{"compound": "orthorhombic NiCr2O7", "space_group": "Cmcm, orthorhombic", "method": "r2SCAN+U", "remark": "the magnetic order is undecided", "magnetic moment [μB/atom]": 0.20}
{"compound": "orthorhombic GeSb2Te4", "space_group": "Pnma, orthorhombic", "method": "HSE06", "calculated VBM–CBM gap [eV]": 0.26}
{"compound": "TlAuS", "space_group": "Cmcm", "method": "r2SCAN", "magnetic moment [μB/atom]": 0.00}
{"compound": "tetragonal MgGe", "space_group": "P4/mmm, tetragonal", "method": "r2SCAN", "modulus of rigidity [GPa]": 16, "Young's modulus E [GPa]": 45}
{"compound": "1T-SiTe2", "space_group": "P-3m1, trigonal", "system": "wavelength: 1240, thickness: 10", "method": "r2SCAN, from the optical spectrum", "intraband plasma frequency [eV]": 3.63}
{"compound": "rhombohedral Sc2SbTe", "space_group": "R-3m, rhombohedral", "system": "(10-14) surface plane", "method": "r2SCAN+rVV10", "work function [eV]": 3.55}
{"compound": "trigonal InSnAsSe", "space_group": "P3m1, trigonal", "method": "r2SCAN+rVV10 with independent particles and HSE06's gap", "spread of the absorption onset energy E_onset between polarisations [eV]": 0.74, "IPA optical dielectric constant": 12.55, "photovoltaic efficiency limit for an absorber thickness of 500 nm [%]": 11.7, "α(589 nm) [per μm]": 27.41}
{"compound": "cubic Sr4Bi3Te", "space_group": "Im-3m, cubic", "method": "r2SCAN+rVV10, from the optical spectrum", "intraband plasma frequency [eV]": 4.77}
{"compound": "orthorhombic Y5Bi2O6F9", "space_group": "Cmc21, orthorhombic", "method": "r2SCAN", "cell volume per atom [A^3/atom]": 14.1}
{"compound": "CuCrO2", "space_group": "R-3m", "method": "r2SCAN", "modulus of rigidity [GPa]": 60, "Young's modulus E [GPa]": 161}
{"compound": "Ti5B4C3", "space_group": "P-3m1", "method": "r2SCAN", "ΔEf [eV per atom]": -1.04}
{"compound": "tetragonal Cu4GeO4", "space_group": "I-4m2, tetragonal", "method": "r2SCAN+U", "cell volume per atom [A^3/atom]": 14.0}
{"compound": "monoclinic Li4LuSc3C2O4", "space_group": "C2/m, monoclinic", "method": "HISS", "HISS-predicted energy gap [eV]": 1.69, "calculated difference between the lowest direct and fundamental band gaps (E_dir − Eg) in HISS [eV]": 0.02}
{"compound": "Li2HgGeTe4", "space_group": "I-42m", "system": "temperature: 600, bands: hse06, carriers: electrons, doping: 19", "method": "strained cells' stresses (r2SCAN)", "longitudinal elastic constant supplied to AMSET [GPa]": 44}
{"compound": "tetragonal SrBiHfO4", "space_group": "I4mm, tetragonal", "method": "r2SCAN", "ΔEf [eV per atom]": -2.65}
{"compound": "Sr3SnO4", "space_group": "I-43m", "system": "carriers: holes", "method": "HSE06 with spin-orbit coupling where it matters, at 300 K", "density of states effective mass of holes calculated with the HSE06 hybrid functional [m_0]": 0.73}
{"compound": "monoclinic YZr2Pt2AuSb4", "space_group": "Cc, monoclinic", "method": "HSEsol", "magnetic moment [μB/atom]": 0.00}
{"compound": "ZrNb2C3", "space_group": "P4/nmm", "system": "spin-orbit: if heavy", "method": "linear response in r2SCAN", "electron-phonon coupling constant λ": 1.07}
{"compound": "TiNiP", "space_group": "Pnma", "system": "(013) surface, no spin", "method": "r2SCAN", "work function [eV]": 4.05}
{"compound": "L12 AgAu3", "space_group": "Pm-3m, cubic", "method": "r2SCAN", "square root of the Fermi-surface average of v_F² [10⁵ m/s]": 13.56, "ωp,a [eV]": 8.53, "plasma frequency along the b axis [eV]": 8.53, "ħω_p,c [eV]": 8.53}
{"compound": "Mg3SbAs", "space_group": "P3m1", "system": "temperature: 300", "method": "derived from AMSET without the carriers' screening of phonons (r2SCAN's bands fitted to HSE06's, with spin-orbit coupling), and from the phonons' Boltzmann equation (r2SCAN+rVV10)", "peak n-type ZT at 600 K with the lattice thermal conductivity scaled from 300 K": 1.30}
{"compound": "orthorhombic CsRbHg2Cd4Te7", "space_group": "Cmm2, orthorhombic", "method": "r2SCAN", "incompressibility [GPa]": 25}
{"compound": "hexagonal Y3BiN2", "space_group": "P63/mmc, hexagonal", "method": "r2SCAN", "density [g/cm^3]": 7.35, "E_compound − E_competing phases [meV/atom]": 181, "cohesive energy of the solid [eV per atom]": 5.54, "D(EF) [per eV per atom]": 0.37}
{"compound": "ThPtSn", "space_group": "F-43m", "system": "temperature: 300", "method": "HSE06", "lattice thermal conductivity along the most conductive direction at 300 K from the Boltzmann transport equation with HSE06 [W/mK]": 5.78, "HSE06-BTE average κ_lat at 300 K with no isotope scattering [W/mK]": 5.90, "4ph share of the total scattering rate of heat-carrying phonons at 300 K (HSE06 phonon BTE) [%]": 9.0, "mean free path above which phonons carry half of the heat at 300 K (Boltzmann transport, HSE06) [nm]": 23.2, "lattice contribution to the a-axis thermal conductivity at 300 K (HSE06 + BTE) [W/mK]": 5.78, "HSE06 phonon thermal conductivity in the b direction at 300 K from Boltzmann transport theory [W/mK]": 5.78}